Calculated properties

- Be3HgZn3S7 (space group R3m): HSE calculated energy gap 2.47 eV
- Co3Ni (space group P-6m2): TPSS net magnetization 1.40 μ_B/atom
- Y2ZnSnO6 (space group C2/m, no. 12), pressurized to 7.5 GPa: GGA-PBEsol atomic volume 11.8 Å3/atom
- CdZn5S6 (space group R3, no. 146), [11-20] axis strained uniaxially by +4.5%: Stillinger-Weber (force field) E(ε) − E(0) 10.12 meV per atom, longitudinal stress in uniaxial tension (+) or compression (−) 3.696 GPa
- La2FeScSe6 (space group Fm-3m, no. 225), pressurized to 1 GPa: GGA-PBEsol cell length a 9.659 Å, density 6.284 g/cm^3, mean nearest-neighbor separation 2.550 Å, shortest Fe nearest-neighbour distance 2.306 Å, longest Fe–X distance (X = first-shell neighbor) 2.306 Å, relative volume change -1.178 %
- antiperovskite Ca3SnO (space group Pm-3m, no. 221): r²SCAN ΔH_f -1.82 eV per atom
- Mg2ScO4 (space group I4/mmm, no. 139): GGA-PBEsol atomic volume 12.2 Å3/atom
- WPt4Ir3 (space group I4/mmm): r²SCAN ΔH_f -0.04 eV per atom
- titanium orthosilicate (space group Pmmm, no. 47), -2% biaxial strain parallel to (001): GGA-PBEsol (remark: without LO-TO splitting) highest phonon wavenumber at q = 0 (without LO–TO splitting) 924 cm^-1
- InSnBi (space group I4mm, no. 107): r²SCAN frequency of the lowest Γ-point optical mode (negative values denote imaginary frequencies) 20.48 cm^-1
- Hf2Nb3MoN6 (space group Amm2, no. 38), -3% biaxial strain parallel to (001): MACE-MPA-0 (machine-learned potential) atomic volume 10.6 Å3/atom
- TiSn3S7Se (space group R3m), +2% uniaxial strain along [0001], other dimensions held: LAK calculated lowest direct band-gap energy E_dir 1.124 eV
- Cu6Sn (space group R-3m, no. 166), +0.75% biaxial strain parallel to (10-10): SevenNet-0 (machine-learned potential) atomic volume 13.4 Å3/atom
- Au7Zn2 (space group P-31m, no. 162): SevenNet-l3i5 (machine-learned potential) ΔH_f -0.11 eV per atom
- VTiTaGe3 (space group Imm2, no. 44): MS2 (remark: doubtful: it includes the strain energy of another functional's geometry) ΔH_f -0.12 eV per atom
- C6F8O4 (space group P-1), -3% uniaxial strain along [100]: B3PW91 calculated lowest direct band-gap energy E_dir 4.926 eV
- Hf2Cu2AlSiAs2 (space group P-4m2, no. 115): GGA-PBEsol DOS within ~0.2 eV of E_F 0.211 states/eV per atom, modulus of rigidity (Hill average) 78.54 GPa, E_Hill 197.4 GPa, C11 238.1 GPa, C12 111.1 GPa, C13 89.07 GPa
- BeHgZn2Se4 (space group R3m, no. 160), [0001] axis strained uniaxially by +2%: HSE calculated energy gap 1.19 eV
- RhNiCu3Al5 (space group P4mm, no. 99): HSE ΔH_f -0.54 eV per atom
- BaMoSe3 (space group P63/mmc): GGA-PBEsol ΔH_f -1.03 eV per atom
- Hf4Pt3Au (space group Pm, no. 6): r2SCAN+rVV10 (remark: doubtful: it includes the strain energy of another functional's geometry) ΔH_f -1.04 eV per atom
- TeSe (space group P1, no. 1), uniaxially strained by +1% along [100], zero transverse strain: GLLB-SC calculated energy gap 1.34 eV; vs experiment: unstrained Se0.5Te0.5 (alloy, P3121): optical gap = 0.75 eV (approximate, nominal composition, optical absorption)
- TaVAu4Ni2 (space group C222, no. 21): GGA-PBEsol net magnetization 0.31 μ_B/atom
- germanium(II) sulfide (space group P4/nmm, no. 129): TASK strong optical absorption onset E_onset at 10 μm⁻¹ 1.500 eV, R at 589 nm 53.52 %, n at 589 nm 5.274, imaginary part of the refractive index at 589 nm 2.455, n at 193 nm 1.086, imaginary part of the refractive index at 193 nm 2.147; vs experiment: GeS (Pnma): refractive index = 3.48 (at 589 nm)